With DFT-HSE06, we obtain for Hf3Y4Si3O18 [Cm] (on the lattice of Y4Hf3Ti3O18) (remark: doubtful) a m_h* (harmonic average over directions) of 2.013 m_0.
Calculations on NiO [R-3m] (+1.5% uniaxial strain along [1-100], other dimensions held) with PBEsol+U yield a m_h* (harmonic average over directions) of 0.960 m_0, a maximum spin magnetic moment on a single atom of 1.722 Bohr magnetons, a total energy per atom referenced to zero strain of 1.778 meV per atom and a uniaxial stress σ (positive in tension) of 5.027 GPa. As measured, unstrained NiO (rhombohedral, R-3m) has an ordered moment of 2 μB (for Ni, neutron diffraction). As measured, unstrained NiO (rocksalt, Fm-3m) has a hole mass of 6 m_e.
Calculations on monoclinic tetrathiafulvalene (C6H4S4) (+1.5% biaxial strain in the (001) plane, other dimensions held) with r2SCAN+D4 yield a m_h* (harmonic average over directions) of 2.337 m_0, a total energy per atom referenced to zero strain of 0.475 meV per atom and a mean in-plane stress (negative in compression) of 0.348 GPa.
With vdW-DF-cx, we obtain for HgZn2S2Se [R3m] (remark: doubtful: the gap is so narrow that the bands may be inverted) a m_h* (harmonic average over directions) of 0.138 m_0.
With DFT-r2SCAN, we obtain for GaYAg2GeO6 [C2] (at 3 GPa) a m_h* (harmonic average over directions) of 1.931 m_0.
Calculations on C50H48N6S2 [P-1] with DFT (LDA) yield a m_h* (harmonic average over directions) of 2.244 m_0.
With r2SCAN+rVV10, we obtain for Bi4Se7S [Cm] (-2.4% uniaxial strain along [010]) a m_h* (harmonic average over directions) of 0.259 m_0.
With DFT-r2SCAN, we obtain for C7H6N2 [P21] (at 2 GPa) a m_h* (harmonic average over directions) of 5.021 m_0.
Calculations on InF3 [R-3c] (-2% biaxial strain in the (0001) plane) with DFT-r2SCAN (remark: doubtful) yield a m_h* (harmonic average over directions) of 3.492 m_0.
Calculations on HfBi2CaO6 [R3] with DFT-PBEsol (remark: doubtful) yield a m_h* (harmonic average over directions) of 2.607 m_0.
Calculations on ZnPbMgSe3 [P63mc] (at 6 GPa) with vdW-DF-cx yield a m_h* (harmonic average over directions) of 0.529 m_0.
With DFT-r2SCAN, we obtain for Zn2CdHgTeSe3 [Pm] (remark: doubtful: the gap is so narrow that the bands may be inverted) a m_h* (harmonic average over directions) of 0.126 m_0.